Within DD-PBE0, the self-trapped-hole peroxide state (q = +2) in amorphous InGaZnO4 quenched at 3 K/ps (on atoms within a few Å of an O site at the top of the valence band, originally bonded to Zn at 1.86 Å, In at 2.03 Å, In at 2.10 Å, Fermi level at the conduction band minimum, against the perfect film) (remark: a learned potential made the glass; not checked against measurements, and a related check on crystals missed; one site in one model) is found to have an energy of formation for charge state +2 of 3.64 eV. α-quartz SiO2(0001) with 9.7 geminal silanols per nm², after adsorbing 5.6 HCl per nm² (1.44 nm² cell) was studied in r2SCAN+rVV10, where its mean net Bader charge before modification, lifted surface O atoms bonded to 2 added H atoms equals -1.47 e and its ⟨q_Bader⟩ after modification, lifted surface O bonded to 2 added H equals -1.20 e.